DFT results

orthorhombic stannous fluoride, (001)-oriented surface, film thickness 12.4 Å; GGA-PBE; conduction band minimum below the vacuum level: 1.9 eV